DFT results

Task: estimate the LAK on r2SCAN geometries result for a Ga atom (with a share of the trapped electrons; neighbours O at 1.93, 2.03, 2.03 and 2.07 Å; nearest metal Ga at 2.60 Å; 1.21 Å from the defect) at an O vacancy holding one H (charge -1; as H on metal; the missing O was bonded to 1 In, 1 Ga and 2 Zn; nearest metals Ga at 1.2 Å, Ga at 1.7 Å, Ga at 2.8 Å, Zn at 3.0 Å and In at 3.3 Å) in InGaZnO₄ (amorphous, quench rate = 3 K/ps) (remark: such values missed their lab check; a learned potential made the glass; it may ionize in a larger cell; metals trap two of the electrons, and in HSE06 such forms are almost never as stable as charge +1; the sign means little, as η is near 1).
Answer: ⁷¹Ga NMR quadrupolar coupling parameter C_Q -13.8 MHz and quadrupolar asymmetry 0.82